Task: estimate the DFT code (PBEsol) result for SiC: 4H-SiC with 1 B and 1 N added, and 1 C removed, structure d7bd0d.
Answer: energy change from the start 0.21 eV

Q: What does r2SCAN+rVV10 give for S7 Sn4 Sr3 (#8)?
A: The magnetic moment per atom is 0.00 μ_B/atom.

Q: What does r2SCAN+rVV10 give for Al1 La1 N2 (#152)?
A: The magnetic moment per atom is 0.00 μ_B/atom.

Task: estimate the Quantum ESPRESSO (PBE, equivalent core) result for the HCC-Si-CH2-Si-OH dimer configuration (strain ε = −1%).
Answer: ΔBE(O 1s) -0.20 eV and Si 2p binding energy shift of the left atom 0.98 eV

Q: What does DFT (PBE) give for Ga1 Pd2 Sc1(110) surface (#225)?
A: The γ_surf is 1.15 J m-2.

Task: estimate the r2SCAN meta-GGA result for C1 Rh3 Tl1 (#221).
Answer: formation energy per atom 0.04 eV atom⁻¹

Q: What does r2SCAN meta-GGA give for NaLiPtSn (F-43m)?
A: The atomic volume is 17.6 Å3/atom.

Q: What does r2SCAN meta-GGA give for thorium hexaboride (#221)?
A: The computed band gap is 0.00 eV.
As measured, it has a band gap of 0 eV (CaB6 type, a metal, no gap).

Q: What does r2SCAN+rVV10 give for platinum monoboride (#187)?
A: The magnetic moment per atom is 0.00 μ_B/atom.

Task: estimate the r2SCAN meta-GGA result for L12 uranium trialuminide.
Answer: maximum local magnetic moment 2.31 Bohr magnetons, saturation magnetic polarisation Js 0.00 T, spin polarization ratio at the Fermi energy (absolute value) 0.0 % and ferromagnetic stabilization energy relative to the lowest competing magnetic order -150 meV per magnetic atom

Task: estimate the r2SCAN meta-GGA result for Np2Cu4As5 (I4/mmm).
Answer: atomic volume 18.1 Å3/atom

Task: estimate the r2SCAN+rVV10 result for La2SbO2 (I4/mmm).
Answer: magnetic moment per atom 0.00 μ_B/atom